With HSE, we obtain for triclinic MoN₂F₄ (space group P1̄, No. 2) (uniaxially strained by +1.6% along [100], zero transverse strain) a maximum local spin moment of 1.215 Bohr magnetons.
Calculations on Ge3C (space group P-4m2) with r²SCAN yield a V/N of 16.9 Å^3/atom.
Calculations on monoclinic LaY₃Sb₂Se₂ (space group Pm, No. 6) (biaxially strained by -1.5% in the (100) plane) with r2SCAN+SOC yield a mean density of states in a window of roughly ±0.2 eV centred on E_F of 0.398 states/eV per atom, a strain energy E_s of 4.114 meV per atom and an average in-plane normal stress (+ tensile, − compressive) of -1.574 GPa.
With HSE, we obtain for tetragonal NaGaGeO₄ (space group I4̄, No. 82) a theoretical minimum direct energy gap of 5.399 eV.
With HSE, we obtain for ScInS2 (space group R-3m) (-1.5% biaxial strain in the (0001) plane, other dimensions held) a theoretical bandgap energy of 0.75 eV.
Calculations on AgPF6 (space group Fm-3m) with vdW-DF3-opt1 yield a V/N of 16.7 Å^3/atom.
Calculations on WCrSi2C4 (space group P3m1) (on the lattice of WMoSi2C4) with OFR2 yield a theoretical bandgap energy of 0.00 eV.
With WC, we obtain for monoclinic V₅Mo (space group C2/m, No. 12) a mean density of states in a window of roughly ±0.2 eV centred on E_F of 1.439 states/eV per atom.